Calculated properties

Formula & Symmetry & System & Theory & Result \\
\hline
AgCuAl2S4 & Pc & (10-1) surface & r2SCAN meta-GGA & surface formation energy 0.6 J m-2 \\
NiAlAsSe & P3m1, No. 156 & - & r2SCAN+rVV10 & cell volume per atom 19 Å³/atom \\